First-principles data

Task: estimate the HSE06 + transition-state theory with a kT/h prefactor result for a Ge dangling bond (backed by two Ge and one O) near the interface of HfO2 on Ge(001) (0.4 Å into the Ge from interface 2, the lower (001) face of Ge against HfO2, total charge +1, reaction: Ge-H → bare Ge + H in a nearby bond) (remark: one path at one site in one model; a route with other bond changes is lower; more than one step, with one saddle converged; a carrier stays in the bands, so the reacting atoms have another charge; not checked against measurements).
Answer: log10 of the zero-point-corrected forward rate per second (at 125 °C) -7.9, log10 of the zero-point-corrected forward rate per second (at 400 °C) 0.8, log10 of the zero-point-corrected reverse rate per second (at 125 °C) 7.2 and log10 of the zero-point-corrected reverse rate per second (at 400 °C) 9.7

Task: estimate the r2SCAN + transition-state theory with a kT/h prefactor result for a regular Hf–O bond near the HfO<sub>2</sub>/GaAs(110) interface (1.8 Å into the amorphous HfO2 from interface 1, the upper (110) face of GaAs against HfO2, total charge 0, reaction: Hf-O + H2 → Hf-H + H-O) (remark: one path at one site in one model; the reactants have a lower arrangement; not checked against measurements).
Answer: log10 of the zero-point-corrected forward rate per second (at 125 °C) 1.1 and log10 of the zero-point-corrected forward rate per second (at 400 °C) 6.1